First-principles data

HSE06 predicts that a Ga interstitial paired with a substitutional Zn impurity at the Ga site (Ga_i–Zn_Ga) in wurtzite GaN (P6_3mc) (remark: Zn_Ga–Ga_i(0) has rearranged away from the named sites) has a binding energy (positive if they attract) (Zn_Ga(-1) + Ga_i(+1) → Zn_Ga–Ga_i(0)) of 1.17 eV. HSE06 gives a substitutional N impurity at the O site paired with a substitutional Mg impurity at the In site (N_O–Mg_In) in cubic In2O3 (remark: the host may rearrange around Mg_In–N_O(+4)) a binding energy (positive if they attract) (Mg_In(0) + N_O(+4) → Mg_In–N_O(+4)) of 2.42 eV. r2SCAN predicts that substitutional Al paired with substitutional Al (Al_C–Al_C) in diamond (C) has a binding energy (positive if they attract) (Al_C(0) + Al_C(+1) → Al_C–Al_C(+1)) of 2.85 eV, a binding energy (positive if they attract) (Al_C(0) + Al_C(0) → Al_C–Al_C(0)) of 2.51 eV, a binding energy (positive if they attract) (Al_C(-1) + Al_C(0) → Al_C–Al_C(-1)) of -0.27 eV and a binding energy (positive if they attract) (Al_C(-1) + Al_C(-1) → Al_C–Al_C(-2)) of -3.73 eV. HSE06 predicts that the S vacancy paired with the Mo vacancy (V_S–V_Mo) in 2H-MoS2 (P6_3/mmc) has a binding energy (positive if they attract) (v_Mo(0) + v_S(0) → v_Mo–v_S(0)) of 2.24 eV and a binding energy (positive if they attract) (v_Mo(-1) + v_S(-1) → v_Mo–v_S(-2)) of 2.14 eV.